First-principles data

With RPBE, we obtain for Sc5AlN6 (P2/m, monoclinic) (remark: doubtful: the gap is so narrow that the bands may be inverted) a conduction-band effective mass of 0.24 m_0. With PBE, we obtain for GaAlNP (Pmc21, orthorhombic) a conduction-band effective mass of 0.21 m_0.